First-principles data

formula & space group & lab value & theory & result \\
\hline
Nb1 Ni1 O6 V1 & C2/m & - & HSE06, on the structure from r²SCAN & electronic permittivity 5.46 \\
beta-copper pyrovanadate & C2/c & - & HSE06, on the structure from r²SCAN+U & electronic permittivity 4.09 \\
chalcopyrite LiInTe2 & I-42d & - & r²SCAN & electronic permittivity 6.45 \\
PbSc2O4 & Pnma & - & r²SCANh & electronic permittivity 5.30; lowest optical vibration at Γ 19 cm⁻¹; highest vibration at Γ, with the longitudinal shift 647 cm⁻¹ \\
Cu₃TaSe₄ (copper tantalum selenide) & P4̄3m & - & B3LYP & electronic permittivity 5.37; lowest optical vibration at Γ 69 cm⁻¹; highest vibration at Γ, with the longitudinal shift 279 cm⁻¹ \\
2H-silicon carbide & P6₃mc & electronic permittivity 6.51 (2H, in the basal plane) & r²SCANh & electronic permittivity 6.40; lowest optical vibration at Γ 273 cm⁻¹; highest vibration at Γ, with the longitudinal shift 994 cm⁻¹ \\
Lu1 O3 V1 & Pnma & - & HSE06, on the structure from r²SCAN+U & electronic permittivity 4.70 \\
Cl4 Cs2 I2 Sn1 & I4/mmm & - & HSEsol & electronic permittivity 3.20; lowest optical vibration at Γ 14 cm⁻¹; highest vibration at Γ, with the longitudinal shift 313 cm⁻¹ \\